{"formula": "H-passivated Si(100)-2×1 surface made up of H–Si–Si–H dimers", "case": "band of the symmetric B-H stretch of BH2 bonded to B (one mode per cell) at the reacting site after the step Si-H* + B2H6 → Si-B2H5* + H2, 1.2 nm² supercell", "xc": "rev-vdW-DF2", "remark": "the product may have lower forms", "mean length of the bonds involved in the stretch [Å]": 1.198}